Calculated properties

Compound; Space group; System; Method; Result
BN; F-43m; Bi on B's site; DFT (r2SCAN); "bismuth Bader net charge at a total defect charge of +2 2.23 e; bismuth Bader net charge at a total defect charge of +1 1.94 e; bismuth Bader net charge at a total defect charge of 0 1.69 e"
orthorhombic antimony(III) sulfide; -; bismuth-for-antimony substitution, 4c Wyckoff site, 6 S neighbors, mean distance 2.84 Å; r2SCAN+rVV10; "bismuth Bader net charge at a total defect charge of +2 1.41 e; bismuth Bader net charge at a total defect charge of 0 1.34 e; bismuth Bader net charge at a total defect charge of -2 1.32 e"